Computed values

r2SCAN+rVV10 with HSE06 band edges predicts that Pnma SrZrO3(010) on Pm-3m KZnF3(100) has a barrier height for holes going from SrZrO₃ to KZnF₃ of 1.75 eV and a barrier height for electrons going from KZnF₃ to SrZrO₃ of 0.681 eV. r2SCAN+rVV10 with HSE06 band edges predicts that cubic Ag₂O(110) on a cubic ZnSe(110) substrate has a barrier height for holes going from Ag₂O to ZnSe of 0.0468 eV and a barrier height for electrons going from ZnSe to Ag₂O of -1.26 eV. r2SCAN+rVV10 with HSE06 band edges predicts that chalcopyrite CuAlTe₂(110) on a cubic BaSnO₃(100) substrate, fit 3 has a barrier height for holes going from CuAlTe₂ to BaSnO₃ of 2.72 eV and a barrier height for electrons going from BaSnO₃ to CuAlTe₂ of 2.25 eV. r2SCAN+rVV10 with HSE06 band edges gives cubic Si(111) on a rhombohedral NaNO₃(0001) substrate a barrier height for holes going from Si to NaNO₃ of 3.34 eV and a barrier height for electrons going from NaNO₃ to Si of -0.678 eV. r2SCAN+rVV10 with HSE06 band edges predicts that Fm-3m Na2S(111) on Fm-3m Na2Se(111), fit 2 has a barrier height for holes going from Na₂S to Na₂Se of -0.528 eV and a barrier height for electrons going from Na₂Se to Na₂S of 0.111 eV. r2SCAN+rVV10 with HSE06 band edges predicts that hexagonal GaN(10-10) on a rhombohedral double perovskite Ba₂BiSbO₆(10-11) substrate has a barrier height for holes going from GaN to Ba₂BiSbO₆ of -0.345 eV and a barrier height for electrons going from Ba₂BiSbO₆ to GaN of 0.153 eV. r2SCAN+rVV10 with HSE06 band edges gives rhombohedral SmSI(0001) on a rhombohedral LaCuO₂(01-12) substrate (remark: 4f levels left out) a barrier height for holes going from SmSI to LaCuO₂ of -1.38 eV and a barrier height for electrons going from LaCuO₂ to SmSI of -2.02 eV. r2SCAN+rVV10 with HSE06 band edges predicts that P42/mnm NiF2(100) on Fm-3m CdO(100) has a barrier height for holes going from NiF₂ to CdO of -1.90 eV and a barrier height for electrons going from CdO to NiF₂ of 3.21 eV. r2SCAN+rVV10 with HSE06 band edges gives Amm2 SrNb6O16(010) on I4/mmm BaO2(001) a barrier height for holes going from SrNb₆O₁₆ to BaO₂ of -1.39 eV and a barrier height for electrons going from BaO₂ to SrNb₆O₁₆ of -2.11 eV. r2SCAN+rVV10 with HSE06 band edges gives Fm-3m PbSe(110) on I41/amd TiO2(101) a barrier height for holes going from PbSe to TiO₂ of 3.34 eV and a barrier height for electrons going from TiO₂ to PbSe of 0.0542 eV. r2SCAN+rVV10 with HSE06 band edges gives cubic RbH(100) on a hexagonal WSe₂(0001) substrate a barrier height for holes going from RbH to WSe₂ of 0.520 eV and a barrier height for electrons going from WSe₂ to RbH of 3.01 eV. r2SCAN+rVV10 with HSE06 band edges predicts that orthorhombic SiS₂(100) on a cubic InSb(111)A substrate has a barrier height for holes going from SiS₂ to InSb of -2.78 eV and a barrier height for electrons going from InSb to SiS₂ of 1.01 eV. r2SCAN+rVV10 with HSE06 band edges predicts that 4H SiC(10-10) on P42/mnm SnO2(110) has a barrier height for holes going from SiC to SnO₂ of 1.14 eV and a barrier height for electrons going from SnO₂ to SiC of 1.42 eV. r2SCAN+rVV10 with HSE06 band edges predicts that tetragonal CuGaTe₂(110) on a cubic BaSnO₃(100) substrate, fit 2 has a barrier height for holes going from CuGaTe₂ to BaSnO₃ of 2.57 eV and a barrier height for electrons going from BaSnO₃ to CuGaTe₂ of 1.19 eV. r2SCAN+rVV10 with HSE06 band edges predicts that monoclinic Ba₂Bi₂O₅(10-1) on a cubic PbSe(111) substrate has a barrier height for holes going from Ba₂Bi₂O₅ to PbSe of -2.09 eV and a barrier height for electrons going from PbSe to Ba₂Bi₂O₅ of 0.332 eV. r2SCAN+rVV10 with HSE06 band edges predicts that R-3m Ge4As2Te7(0001) on Fm-3m PbS(111) has a barrier height for holes going from Ge₄As₂Te₇ to PbS of -0.178 eV. r2SCAN+rVV10 with HSE06 band edges gives rhombohedral Sb₂Te₂Se(0001) on a cubic BaF₂(111) substrate a barrier height for holes going from Sb₂Te₂Se to BaF₂ of 4.12 eV and a barrier height for electrons going from BaF₂ to Sb₂Te₂Se of -4.51 eV. r2SCAN+rVV10 with HSE06 band edges gives tetragonal CsAgO(110) on a cubic AlP(110) substrate a barrier height for holes going from CsAgO to AlP of 0.759 eV and a barrier height for electrons going from AlP to CsAgO of 1.23 eV. r2SCAN+rVV10 with HSE06 band edges gives F-43m CdTe(100) on Fm-3m CaTe(100), fit 2 a barrier height for holes going from CdTe to CaTe of 0.247 eV and a barrier height for electrons going from CaTe to CdTe of -0.486 eV. r2SCAN+rVV10 with HSE06 band edges gives P2/c YTaO4(001) on Fm-3m MgS(100) a barrier height for holes going from YTaO₄ to MgS of -2.53 eV and a barrier height for electrons going from MgS to YTaO₄ of -0.737 eV. r2SCAN+rVV10 with HSE06 band edges predicts that tetragonal Rb₂HgO₂(101) on an orthorhombic AlInN₂(100) [wurtzite (11-20)] substrate has a barrier height for holes going from Rb₂HgO₂ to AlInN₂ of -2.08 eV and a barrier height for electrons going from AlInN₂ to Rb₂HgO₂ of -1.20 eV. r2SCAN+rVV10 with HSE06 band edges predicts that P63/mmc K3Sb(0001) on P63/mmc MoSe2(0001) has a barrier height for holes going from K₃Sb to MoSe₂ of 1.00 eV and a barrier height for electrons going from MoSe₂ to K₃Sb of 0.471 eV. r2SCAN+rVV10 with HSE06 band edges predicts that cubic LaN(100) on a cubic Si(100) substrate has a barrier height for holes going from LaN to Si of -0.369 eV and a barrier height for electrons going from Si to LaN of -0.843 eV. r2SCAN+rVV10 with HSE06 band edges predicts that cubic InP(110) on an orthorhombic KAuO₂(010) substrate, fit 2 has a barrier height for holes going from InP to KAuO₂ of -0.502 eV and a barrier height for electrons going from KAuO₂ to InP of -2.02 eV. r2SCAN+rVV10 with HSE06 band edges gives monoclinic ZnAs₂(100) on an orthorhombic Sr₂Ge(001) substrate a barrier height for holes going from ZnAs₂ to Sr₂Ge of -0.443 eV and a barrier height for electrons going from Sr₂Ge to ZnAs₂ of -0.346 eV. r2SCAN+rVV10 with HSE06 band edges predicts that monoclinic HfSe₃(101) on a trigonal Si₃N₄(10-10) substrate, fit 2 has a barrier height for holes going from HfSe₃ to Si₃N₄ of 1.35 eV and a barrier height for electrons going from Si₃N₄ to HfSe₃ of -3.97 eV. r2SCAN+rVV10 with HSE06 band edges predicts that rhombohedral BaSnF₆(10-10) on a tetragonal SrWO₄(001) substrate has a barrier height for holes going from BaSnF₆ to SrWO₄ of -2.59 eV and a barrier height for electrons going from SrWO₄ to BaSnF₆ of -0.786 eV. r2SCAN+rVV10 with HSE06 band edges predicts that rhombohedral Bi₂Te₃(0001) on a rhombohedral KPrO₂(0001) substrate (remark: 4f levels left out) has a barrier height for holes going from Bi₂Te₃ to KPrO₂ of -0.393 eV and a barrier height for electrons going from KPrO₂ to Bi₂Te₃ of -5.16 eV. r2SCAN+rVV10 with HSE06 band edges predicts that P42/mnm SnO2(110) on I-42m Cu2CdSnTe4(101) has a barrier height for holes going from SnO₂ to Cu₂CdSnTe₄ of -2.95 eV and a barrier height for electrons going from Cu₂CdSnTe₄ to SnO₂ of -0.613 eV. r2SCAN+rVV10 with HSE06 band edges predicts that tetragonal Ba₂CaWO₆(001) on a cubic Ge(110) substrate, fit 4 has a barrier height for holes going from Ba₂CaWO₆ to Ge of -3.41 eV and a barrier height for electrons going from Ge to Ba₂CaWO₆ of 0.167 eV. r2SCAN+rVV10 with HSE06 band edges gives cubic ZnTe(110) on a cubic BaSnO₃(100) substrate a barrier height for holes going from ZnTe to BaSnO₃ of 2.53 eV and a barrier height for electrons going from BaSnO₃ to ZnTe of 1.98 eV. r2SCAN+rVV10 with HSE06 band edges predicts that orthorhombic AgCuS(010) on a cubic Ge(100) substrate has a barrier height for holes going from AgCuS to Ge of -0.734 eV and a barrier height for electrons going from Ge to AgCuS of -0.276 eV.